Computed values

Q: What does transition-state theory on rev-vdW-DF2//r2SCAN+rVV10 give for MoOCl4 adsorbed on a-SiO₂ substrate with 4.1 Si-CH₃ sites per square nanometre (in-plane cell area 1.45 nm², pressure of the gas 10 Pa) (remark: not checked against measurements; one patch of a glass that a learned potential made; the slab may have a lower form)?
A: The log10 θeq of the intact molecule at 250 °C, neglecting reactions is -8.8.